Formula, Symmetry, System, Method, Result, measured
Sn2S5, "C2/m, no. 12", -, DFT (PBEsol), calculated direct band gap 0.824 eV, -
MgO, Fm-3m, +3.6% biaxial strain in the (110) plane, DFT-LDA, calculated direct band gap 4.261 eV, "unstrained MgO (magnesia, Fm-3m): band gap = 7.8 eV"
Al2B3N4P, "Imm2, no. 44", -, HSE06 hybrid DFT, calculated direct band gap 2.071 eV, -
Mg3Hg2Te5, "R3m, no. 160", -, SCAN0, calculated direct band gap 1.810 eV, -
chalcopyrite ZnSiAs2, I-42d, at 2 GPa, DD-RSH-CAM, calculated direct band gap 1.739 eV, "ZnSiAs2 (chalcopyrite, I-42d) at ambient pressure: smallest direct gap = 2.13 eV (300 K, A transition, pseudodirect material)"
CH2N4, "P1, no. 1", under 6 GPa pressure, HSE06+D3(BJ), calculated direct band gap 6.852 eV, -
chalcopyrite ZnSnAs2, I-42d, -0.5% biaxial strain in the (001) plane, GW (G0W0 from HSE06), calculated direct band gap 0.785 eV, unstrained ZnSnAs2 (I-42d): band gap = 0.73 eV
Na3AuSe2, "R-3c, no. 167", lattice fixed to that of Na3AuS2, WC, calculated direct band gap 2.730 eV, -
Hg2Zn3STe4, "R3m, no. 160", -, HISS, calculated direct band gap 0.822 eV; directionally averaged hole effective mass (harmonic mean) 0.201 mₑ, -
BiSbOS2, "Ima2, no. 46", lattice fixed to that of YBiOS2, DSH, calculated direct band gap 1.677 eV, -
Na3BiS4, "I-43m, no. 217", -, HSE06 hybrid DFT, calculated direct band gap 2.007 eV, -
Li4CaAs2, "R-3m, no. 166", -, DFT-LDA, calculated direct band gap 1.723 eV, -